| Crystal | Symmetry | Functional | Result |
|---|---|---|---|
| CaPd₆Ge₄ | #187 | r²SCAN | elastic constant (C11) 203 GPa; elastic constant (C12) 117 GPa; elastic constant (C13) 117 GPa; elastic constant (C33) 177 GPa; elastic constant (C44) 54.9 GPa |
| ScNi₄Ge₂ | #136 | r²SCAN | elastic constant (C11) 200 GPa; elastic constant (C12) 137 GPa; elastic constant (C13) 143 GPa; elastic constant (C33) 261 GPa; elastic constant (C44) 80.8 GPa; elastic constant (C66) 85.2 GPa |
| Cu₃In₃O₈ | #14 | r²SCAN | elastic constant (C11) 302 GPa; elastic constant (C12) 118 GPa; elastic constant (C13) 114 GPa; elastic constant (C22) 206 GPa; elastic constant (C23) 103 GPa; elastic constant (C33) 190 GPa |
| Sr₂Rh₂Cu₃ | #12 | r²SCAN | elastic constant (C44) 47.4 GPa; elastic constant (C55) 23.5 GPa; elastic constant (C66) 15.6 GPa; elastic constant (C15) -16.1 GPa; elastic constant (C25) 8.9 GPa; elastic constant (C35) 26.0 GPa |
| BaTiGe2O7 | C2 | r²SCAN | elastic constant (C11) 251 GPa; elastic constant (C12) 54.2 GPa; elastic constant (C13) 78.3 GPa; elastic constant (C22) 119 GPa; elastic constant (C23) 89.7 GPa; elastic constant (C33) 186 GPa |
| MnNi₂Pd₆ | #12 | r²SCAN | elastic constant (C44) 88.9 GPa; elastic constant (C55) 56.2 GPa; elastic constant (C66) 95.3 GPa; elastic constant (C15) 25.1 GPa; elastic constant (C25) -3.6 GPa; elastic constant (C35) -31.4 GPa |
| C₁₆H₂₀O | #4 | r²SCAN+rVV10 | elastic constant (C44) 5.7 GPa; elastic constant (C55) 5.9 GPa; elastic constant (C66) 3.2 GPa; elastic constant (C15) 0.3 GPa; elastic constant (C25) 2.1 GPa; elastic constant (C35) -0.7 GPa |
| HfNiPt | #129 | r²SCAN | elastic constant (C11) 244 GPa; elastic constant (C12) 190 GPa; elastic constant (C13) 156 GPa; elastic constant (C33) 295 GPa; elastic constant (C44) 75.5 GPa; elastic constant (C66) 97.6 GPa |
| CuMnCrSe₄ | #74 | r²SCAN | elastic constant (C44) 32.9 GPa; elastic constant (C55) 32.8 GPa; elastic constant (C66) 25.5 GPa |
| Cu₂GeS₃ | #43 | r²SCAN | elastic constant (C44) 49.2 GPa; elastic constant (C55) 50.1 GPa; elastic constant (C66) 22.7 GPa |
| LiNb3O8 | Cm | r²SCAN | elastic constant (C11) 216 GPa; elastic constant (C12) 112 GPa; elastic constant (C13) 51.8 GPa; elastic constant (C22) 302 GPa; elastic constant (C23) 57.2 GPa; elastic constant (C33) 196 GPa |
| C₃H₅N₅O₆ | #2 | r²SCAN+rVV10 | elastic constant (C45) 0.5 GPa; elastic constant (C46) 3.9 GPa; elastic constant (C56) 5.7 GPa |